formula & symmetry & method & result \\
\hline
C14H10N6 & P-1 & HSE06 & computed direct band gap 4.19 eV; computed band gap in the presence of spin-orbit coupling 4.12 eV \\
Pd(BF4)F & P4/n & HSE06 & computed direct band gap 3.35 eV \\